Computed values

| Formula | System | Functional | Remark | C contribution to the conduction band minimum [%] | Minority-spin CBM minus majority-spin CBM [eV] |
|---|---|---|---|---|---|
| C-substituted AlAs (F-43m, Al-site dopant fraction 6.25%, dopant concentration 1.4×10²¹ cm⁻³) | non-SOC calculation, ordered array of neutral impurities, host at its undoped r2SCAN lattice constants | LAK on r2SCAN geometries | not checked against measurements | 8.0 | 0.070 |